Simulation summary

Task: estimate the r²SCAN result for Ni2TiZn (P4/mmm).
Answer: average interband contribution to Im(ε) in the 800–2500 nm range 26

Task: estimate the r²SCAN result for C3Hf4P (R-3m).
Answer: average interband contribution to Im(ε) in the 800–2500 nm range 14

Task: estimate the r²SCAN result for Ag3Al2Au4 (C2/m).
Answer: average interband contribution to Im(ε) in the 800–2500 nm range 50

Q: What does r²SCAN give for Ir4MgSi3Y2 (P-4m2)?
A: The average interband contribution to Im(ε) in the 800–2500 nm range is 27.